DFT (PBEsol) gives Cu3Sn4O12 (Im-3, No. 204) an E_form of -1.26 eV per atom.